Computed values

[GGA-PBEsol] In5Sn2 intermetallic (C2/m, No. 12): density of states within about 0.4 eV of the Fermi level = 0.483 states/eV per atom
[LDA] Sr4Cu3NiGe2Si2 (Fmm2): density of states within about 0.4 eV of the Fermi level = 0.578 states/eV per atom
[HSE06] La2Cu3AuAs4 (C222), P substituting for As (site 3 of 3), 1 in 12: density of states within about 0.4 eV of the Fermi level = 0.141 states/eV per atom
[r2SCAN+SOC] Nb6WZn intermetallic (I4/mmm, No. 139), neutral vacant W site, 32-atom host supercell: density of states within about 0.4 eV of the Fermi level = 0.989 states/eV per atom
[r²SCAN] ordered Sn0.25Ge0.625Si0.125 (Pm, No. 6): density of states within about 0.4 eV of the Fermi level = 0.047 states/eV per atom
[GGA-PBEsol] Sr2AuZn3 intermetallic (Fmmm, No. 69), Ga replacing Zn (site 2 of 2), 1 of 18 replaced: density of states within about 0.4 eV of the Fermi level = 0.602 states/eV per atom
[LDA] NiCu3 intermetallic (C2/m, No. 12), neutral interstitial O, 32-atom host supercell (remark: doubtful: the average over energy may be far from the value at the Fermi level itself, and can even change the other way): density of states within about 0.4 eV of the Fermi level = 0.501 states/eV per atom
[r2SCAN+SOC] Ti3MoSi4 (titanium molybdenum silicide) (Pmmm, No. 47), Re replacing Mo, 1 of 4 replaced: density of states within about 0.4 eV of the Fermi level = 0.577 states/eV per atom
[r²SCAN] MoSi2-type Ti2Pd (I4/mmm, No. 139), W replacing Pd, x_W = 11.1%: density of states within about 0.4 eV of the Fermi level = 0.748 states/eV per atom
[HSE06] Au2In2BiSb (gold indium bismuth antimonide) (P-4m2, No. 115), Sn replacing In (site 1 of 2), x_Sn = 12.5%: density of states within about 0.4 eV of the Fermi level = 0.340 states/eV per atom
[HSE06] PtNi6Ge (platinum nickel germanide) (P-6m2, No. 187), neutral interstitial N, 24-atom host supercell: density of states within about 0.4 eV of the Fermi level = 0.310 states/eV per atom, spin polarisation near the Fermi level = -15.06 %, net spin moment of the cell = 10.86 μB, largest spin moment on one atom = 0.883 μB
[HSE06] Zr2Co3Si5 (C2/c): density of states within about 0.4 eV of the Fermi level = 0.210 states/eV per atom, spin polarisation near the Fermi level = 2.36 %, largest spin moment on one atom = 0.718 μB
[r²SCAN] Ti2Ni9Sb (titanium nickel antimonide) (P4/mmm, No. 123), neutral vacant Ni site (site 2 of 4), 48-atom host supercell: density of states within about 0.4 eV of the Fermi level = 0.493 states/eV per atom
[AM05] PtNi3GeSi3 (R3, No. 146) (remark: doubtful: the average over energy may be far from the value at the Fermi level itself, and can even change the other way): density of states within about 0.4 eV of the Fermi level = 0.401 states/eV per atom
[GGA-PBEsol] ScMo2Al4 intermetallic (I4/mmm, No. 139), neutral interstitial C, 28-atom host supercell: density of states within about 0.4 eV of the Fermi level = 0.457 states/eV per atom
[GGA-PBEsol] Co2AlSi2 (P-3m1), Mn substituting for Co, 1 in 12: density of states within about 0.4 eV of the Fermi level = 0.448 states/eV per atom